Within r2SCAN0, Sn2GeSe6 (space group P-31m) (+2.4% biaxial strain in the (0001) plane) is found to have a calculated band gap of 1.82 eV. Within LDA, ordered Sn0.25Si0.75 (space group P-4m2) is found to have a bulk modulus of 78 GPa.